Calculated properties

Al₃PAs₂ (Imm2), uniaxial strain ∥ [010]: -1%
functional: PBE+D3
remark: doubtful
conduction-band effective mass: 0.32 m₀

Si₂CGe (P3m1)
functional: DFT-PBEsol
V/N: 15.1 Å^3/atom

scandium indium aluminum nitride (ScInAlN₃) (C2/m)
functional: DFT-PBE
formation energy: -0.81 eV atom⁻¹

Ru7Co (Amm2)
functional: PET-OMat-S (machine-learned potential)
B0: 280 GPa